Computed values

When cleavage along a (10-10) plane decorated with N interstitials in AlN in P63mc (wurtzite structure, 1.62 N per nm² or 1 per 4 primitive cells of the plane, neutral cell, cut between atomic planes 1.79 Å apart, with Al and N outermost on both sides, with N in the crystal before cleaving) is calculated with r2SCAN, the N Bader charge is -1.42 e, the nearest-neighbour N-N distance is 1.376 angstrom, the N magnetic moment is 0.18 Bohr magnetons and the elongation along the sheet normal is 0.13 angstrom. We ran r2SCAN+rVV10 on the etch step (*O)3Si(CH3) + HF(g) → (*O)2SiF(CH3) + *OH (HF breaking the Si-O back bond) on amorphous SiO2 with 4.1 Si-CH3 per nm² (at the Si that starts bonded to O at 1.61, O at 1.64, O at 1.66 and C at 1.84 Å, whose 1.66 Å bond breaks, 1.45 nm² cell) (remark: may include the release of crowding strain; one patch of a glass that a learned potential made; one site of one small amorphous model) and found that its product Si-F bond length (new bond) is 1.59 angstrom and its product O-H bond length (new bond) is 0.97 angstrom. We ran r2SCAN+rVV10 on the NiSi2(111)/Pca2_1-HfO2(111)/NiSi2(111) junction in short circuit with Si termination of both electrodes (ferroelectric: 6 cation layers, single domain, electrodes: fluorite-type NiSi2 strained to the ferroelectric, interfaces: abrupt, polarization reference: cubic fluorite) (remark: not checked against measurements; the electrode is strained by up to 6.5%) and found that its P_z(film center)/P_z(bulk) is 116 %. We ran scalar-relativistic Hartree-Fock on a free pair of neutral gallium and germanium atoms (lowest-lying state found, central collision (b = 0), energy in the centre-of-mass frame) (remark: not checked against measurements) and found that its turning-point distance for a collision energy of 1 eV is 1.917 angstrom, its turning-point distance for a collision energy of 3 eV is 1.787 angstrom, its turning-point distance for a collision energy of 10 eV is 1.545 angstrom, its turning-point distance for a collision energy of 30 eV is 1.280 angstrom, its turning-point distance for a collision energy of 100 eV is 1.009 angstrom and its turning-point distance for a collision energy of 300 eV is 0.800 angstrom. When the gas-phase dissociation Sn(NMe2)4 → Sn(NMe2)3 + NMe2 is calculated with PBE0-D3(BJ)//ωB97X-D3(BJ) (remark: not checked against measurements), the BDE at 0 K is 2.17 eV. When an O atom (bonded to 1 In, 1 Ga and 1 Zn; 3.73 Å from the defect) at interstitial H (charge -1; as a hydroxyl; nearest metals Zn at 2.5 Å, In at 2.5 Å, In at 2.7 Å, Zn at 2.7 Å and Zn at 2.8 Å) in a-InGaZnO4 cooled at a rate of 270 × 10¹² K/s is calculated with r2SCAN (remark: such values missed their lab check; a learned potential made the glass; the structure isn't a minimum in HSE06; it may ionize in a larger cell; metals trap two of the electrons, and in HSE06 such forms are almost never as stable as charge +1; includes a lasting rearrangement of the glass), the C_Q (e²qQ/h) of ¹⁷O is 4.74 MHz and the quadrupolar asymmetry is 0.65. We ran TASK on r2SCAN geometries on InGaZnO4 (R3m) with Sb on 11.1% of the In sites (1.4×10²¹ cm⁻³) (crystal with Ga and Zn in separate layers, periodic array of neutral dopants, at the undoped r2SCAN lattice, no spin-orbit coupling) (remark: not checked against measurements) and found that its calculated mean energy of the Sb s level in the gap (above the valence band edge) is 1.75 eV, its calculated bottom of the Sb s level in the gap (above the valence band edge) is 1.45 eV, its calculated top of the Sb s level in the gap (above the valence band edge) is 1.82 eV, its filling of the Sb s level in the gap is 100 % and its share on Sb of the Sb s level in the gap is 32 %. We ran transition-state theory on optB88-vdW//r2SCAN+rVV10 on the reaction Ru(chd)(CO)3 → C9H7O3Ru* + H* (by C-H scission, on the surface's metal atoms; Ru(chd)(CO)3 = tricarbonyl(1,3-cyclohexadiene)ruthenium) at a full inhibitor layer of acetic acid (bound by AcOH → C2H3O2* + ½ H2; 5.6 per nm²) on bare TiN(100) (1.78 nm² cell, gas at 10 Pa) (remark: not checked against measurements; from a constrained structure, not a true saddle; its electronic state is in doubt; with estimated vibrations) and found that its log10(k/s⁻¹) from the adsorbed state at 250 °C is -24.2.